DFT results

Formula & Symmetry & Method & Result \\
\hline
ScCoZn$_{3}$ & #2 & r2SCAN meta-GGA & N_3d(E$_{F}$) of Sc in states/(eV·Sc atom) 0.62; N_3d(E$_{F}$) of Co in states/(eV·Co atom) 0.94; N_3d(E$_{F}$) of Zn in states/(eV·Zn atom) 0.009 \\
Mn$_{2}$Pd$_{6}$Pt & #12 & r2SCAN meta-GGA & N_3d(E$_{F}$) of Mn in states/(eV·Mn atom) 0.18; N_4d(E$_{F}$) of Pd in states/(eV·Pd atom) 0.88; N_5d(E$_{F}$) of Pt in states/(eV·Pt atom) 1.01 \\
Ca3EuTi4O12 & Pm & r2SCAN meta-GGA & N_3d(E$_{F}$) of Ca in states/(eV·Ca atom) 0.004; N_5d(E$_{F}$) of Eu in states/(eV·Eu atom) 0.013; N_4f(E$_{F}$) of Eu in states/(eV·Eu atom) 1.98; N_3d(E$_{F}$) of Ti in states/(eV·Ti atom) 0.19; N_2p(E$_{F}$) of O in states/(eV·O atom) 0.007 \\
Y2ScZn & Imm2 & r2SCAN meta-GGA & N_4d(E$_{F}$) of Y in states/(eV·Y atom) 1.04; N_3d(E$_{F}$) of Sc in states/(eV·Sc atom) 1.04; N_3d(E$_{F}$) of Zn in states/(eV·Zn atom) 0.017 \\
ScTiZn2 & Fm-3m & r2SCAN meta-GGA & N_3d(E$_{F}$) of Sc in states/(eV·Sc atom) 0.58; N_3d(E$_{F}$) of Ti in states/(eV·Ti atom) 0.79; N_3d(E$_{F}$) of Zn in states/(eV·Zn atom) 0.010 \\
FePt$_{6}$Zn$_{5}$ & #71 & r2SCAN meta-GGA & N_3d(E$_{F}$) of Fe in states/(eV·Fe atom) 0.79; N_5d(E$_{F}$) of Pt in states/(eV·Pt atom) 0.19; N_3d(E$_{F}$) of Zn in states/(eV·Zn atom) 0.007 \\
Ti$_{5}$Pd$_{3}$ & #123 & r2SCAN meta-GGA & N_3d(E$_{F}$) of Ti in states/(eV·Ti atom) 0.67; N_4d(E$_{F}$) of Pd in states/(eV·Pd atom) 0.25 \\
NbMn$_{4}$Al & #216 & r2SCAN meta-GGA & N_4d(E$_{F}$) of Nb in states/(eV·Nb atom) 0.65; N_3d(E$_{F}$) of Mn in states/(eV·Mn atom) 0.83; N_3p(E$_{F}$) of Al in states/(eV·Al atom) 0.35 \\
ScCo$_{2}$B$_{4}$ & #71 & r2SCAN meta-GGA & N_3d(E$_{F}$) of Sc in states/(eV·Sc atom) 0.30; N_3d(E$_{F}$) of Co in states/(eV·Co atom) 0.83; N_2p(E$_{F}$) of B in states/(eV·B atom) 0.10 \\
Mg3NiIr2In3 & P-62m & r2SCAN meta-GGA & N_3d(E$_{F}$) of Ni in states/(eV·Ni atom) 0.48; N_5d(E$_{F}$) of Ir in states/(eV·Ir atom) 0.43; N_5s(E$_{F}$) of In in states/(eV·In atom) 0.080; N_5p(E$_{F}$) of In in states/(eV·In atom) 0.42 \\
Sc$_{3}$Pd$_{2}$CuAl$_{3}$ & #189 & r2SCAN meta-GGA & N_3d(E$_{F}$) of Sc in states/(eV·Sc atom) 0.80; N_4d(E$_{F}$) of Pd in states/(eV·Pd atom) 0.13; N_3d(E$_{F}$) of Cu in states/(eV·Cu atom) 0.068; N_3p(E$_{F}$) of Al in states/(eV·Al atom) 0.45 \\
ZrVCo & #74 & r2SCAN meta-GGA & N_4d(E$_{F}$) of Zr in states/(eV·Zr atom) 0.66; N_3d(E$_{F}$) of V in states/(eV·V atom) 1.01; N_3d(E$_{F}$) of Co in states/(eV·Co atom) 0.64 \\
Zr$_{4}$AlGeC$_{2}$ & #187 & r2SCAN meta-GGA & N_4d(E$_{F}$) of Zr in states/(eV·Zr atom) 0.54; N_3p(E$_{F}$) of Al in states/(eV·Al atom) 0.18; N_4s(E$_{F}$) of Ge in states/(eV·Ge atom) 0.016; N_4p(E$_{F}$) of Ge in states/(eV·Ge atom) 0.26; N_2p(E$_{F}$) of C in states/(eV·C atom) 0.044 \\
Rb2PdSnBr6 & Fm-3m & r2SCAN+rVV10 & N_4d(E$_{F}$) of Pd in states/(eV·Pd atom) 0.96; N_5s(E$_{F}$) of Sn in states/(eV·Sn atom) 0.063; N_5p(E$_{F}$) of Sn in states/(eV·Sn atom) 0.13; N_4p(E$_{F}$) of Br in states/(eV·Br atom) 0.11 \\
SrAgZn$_{2}$ & #31 & r2SCAN meta-GGA & N_4d(E$_{F}$) of Sr in states/(eV·Sr atom) 0.69; N_4d(E$_{F}$) of Ag in states/(eV·Ag atom) 0.039; N_3d(E$_{F}$) of Zn in states/(eV·Zn atom) 0.006 \\
Mg17CuZn11 & Cm & r2SCAN meta-GGA & N_3d(E$_{F}$) of Cu in states/(eV·Cu atom) 0.061; N_3d(E$_{F}$) of Zn in states/(eV·Zn atom) 0.006 \\
U3Co3Sb4 & I-43d & r2SCAN meta-GGA & N_6d(E$_{F}$) of U in states/(eV·U atom) 0.10; N_5f(E$_{F}$) of U in states/(eV·U atom) 0.75; N_3d(E$_{F}$) of Co in states/(eV·Co atom) 0.26; N_5s(E$_{F}$) of Sb in states/(eV·Sb atom) 0.003; N_5p(E$_{F}$) of Sb in states/(eV·Sb atom) 0.051 \\
Ba$_{2}$SrBiO$_{6}$ & #163 & r2SCAN meta-GGA & N_5d(E$_{F}$) of Ba in states/(eV·Ba atom) 0.044; N_4d(E$_{F}$) of Sr in states/(eV·Sr atom) 0.10; N_6s(E$_{F}$) of Bi in states/(eV·Bi atom) 0.002; N_6p(E$_{F}$) of Bi in states/(eV·Bi atom) 0.004; N_2p(E$_{F}$) of O in states/(eV·O atom) 1.04 \\
V$_{2}$Mn$_{2}$Ga & #107 & r2SCAN meta-GGA & N_3d(E$_{F}$) of V in states/(eV·V atom) 0.33; N_3d(E$_{F}$) of Mn in states/(eV·Mn atom) 0.19; N_4s(E$_{F}$) of Ga in states/(eV·Ga atom) 0.032; N_4p(E$_{F}$) of Ga in states/(eV·Ga atom) 0.11 \\
ScMg$_{2}$Ag$_{2}$ & #65 & r2SCAN meta-GGA & N_3d(E$_{F}$) of Sc in states/(eV·Sc atom) 0.90; N_4d(E$_{F}$) of Ag in states/(eV·Ag atom) 0.044 \\
La$_{6}$Sb$_{2}$AsSe$_{3}$ & #12 & r2SCAN+rVV10 & N_5d(E$_{F}$) of La in states/(eV·La atom) 0.59; N_4f(E$_{F}$) of La in states/(eV·La atom) 0.11; N_5s(E$_{F}$) of Sb in states/(eV·Sb atom) 0.002; N_5p(E$_{F}$) of Sb in states/(eV·Sb atom) 0.092; N_4s(E$_{F}$) of As in states/(eV·As atom) 0.001; N_4p(E$_{F}$) of As in states/(eV·As atom) 0.061 \\
Rh6Zn5In & Immm & r2SCAN meta-GGA & N_4d(E$_{F}$) of Rh in states/(eV·Rh atom) 0.63; N_3d(E$_{F}$) of Zn in states/(eV·Zn atom) 0.020; N_5s(E$_{F}$) of In in states/(eV·In atom) 0.052; N_5p(E$_{F}$) of In in states/(eV·In atom) 0.21 \\
Y$_{5}$Ga$_{2}$Al & #140 & r2SCAN meta-GGA & N_4d(E$_{F}$) of Y in states/(eV·Y atom) 0.82; N_4s(E$_{F}$) of Ga in states/(eV·Ga atom) 0.023; N_4p(E$_{F}$) of Ga in states/(eV·Ga atom) 0.27; N_3p(E$_{F}$) of Al in states/(eV·Al atom) 0.17 \\
PdTeSe$_{4}$ & #12 & r2SCAN+rVV10 & N_4d(E$_{F}$) of Pd in states/(eV·Pd atom) 0.028; N_5s(E$_{F}$) of Te in states/(eV·Te atom) 0.022; N_5p(E$_{F}$) of Te in states/(eV·Te atom) 0.041; N_4p(E$_{F}$) of Se in states/(eV·Se atom) 0.11 \\
La$_{3}$Rh$_{4}$Ge$_{2}$ & #12 & r2SCAN meta-GGA & N_5d(E$_{F}$) of La in states/(eV·La atom) 0.46; N_4f(E$_{F}$) of La in states/(eV·La atom) 0.062; N_4d(E$_{F}$) of Rh in states/(eV·Rh atom) 0.37; N_4s(E$_{F}$) of Ge in states/(eV·Ge atom) 0.035; N_4p(E$_{F}$) of Ge in states/(eV·Ge atom) 0.32 \\
Hf6RuTe2 & P-62m & r2SCAN meta-GGA & N_5d(E$_{F}$) of Hf in states/(eV·Hf atom) 0.60; N_4d(E$_{F}$) of Ru in states/(eV·Ru atom) 0.39; N_5s(E$_{F}$) of Te in states/(eV·Te atom) 0.010; N_5p(E$_{F}$) of Te in states/(eV·Te atom) 0.039 \\
EuInN & P4/nmm & r2SCAN meta-GGA & N_5d(E$_{F}$) of Eu in states/(eV·Eu atom) 0.13; N_4f(E$_{F}$) of Eu in states/(eV·Eu atom) 1.86; N_5s(E$_{F}$) of In in states/(eV·In atom) 0.045; N_5p(E$_{F}$) of In in states/(eV·In atom) 0.15; N_2p(E$_{F}$) of N in states/(eV·N atom) 0.12 \\
Nb$_{2}$As & #51 & r2SCAN meta-GGA & N_4d(E$_{F}$) of Nb in states/(eV·Nb atom) 0.58; N_4s(E$_{F}$) of As in states/(eV·As atom) 0.011; N_4p(E$_{F}$) of As in states/(eV·As atom) 0.069 \\
CoRhGa2 & Fm-3m & r2SCAN meta-GGA & N_3d(E$_{F}$) of Co in states/(eV·Co atom) 0.32; N_4d(E$_{F}$) of Rh in states/(eV·Rh atom) 0.29; N_4s(E$_{F}$) of Ga in states/(eV·Ga atom) 0.015; N_4p(E$_{F}$) of Ga in states/(eV·Ga atom) 0.13 \\
Sr$_{6}$PdZn$_{5}$ & #65 & r2SCAN meta-GGA & N_4d(E$_{F}$) of Sr in states/(eV·Sr atom) 0.86; N_4d(E$_{F}$) of Pd in states/(eV·Pd atom) 0.17; N_3d(E$_{F}$) of Zn in states/(eV·Zn atom) 0.006 \\
Ag3Zn7Ga2 & P2/m & r2SCAN meta-GGA & N_4d(E$_{F}$) of Ag in states/(eV·Ag atom) 0.043; N_3d(E$_{F}$) of Zn in states/(eV·Zn atom) 0.006; N_4s(E$_{F}$) of Ga in states/(eV·Ga atom) 0.084; N_4p(E$_{F}$) of Ga in states/(eV·Ga atom) 0.36 \\
VFe$_{4}$Co & #123 & r2SCAN meta-GGA & N_3d(E$_{F}$) of V in states/(eV·V atom) 0.43; N_3d(E$_{F}$) of Fe in states/(eV·Fe atom) 0.45; N_3d(E$_{F}$) of Co in states/(eV·Co atom) 0.27 \\